TlPb2O2Cl3 (space group C2/m) by r²SCAN+rVV10 => wavenumber of the lowest optical phonon at the Γ point 48 1/cm, highest phonon frequency at Γ with the non-analytical term correction 614 1/cm
PbZr3Si4O16 (space group P-4m2, #115) by r²SCAN+rVV10 => wavenumber of the lowest optical phonon at the Γ point 87 1/cm, highest phonon frequency at Γ with the non-analytical term correction 1092 1/cm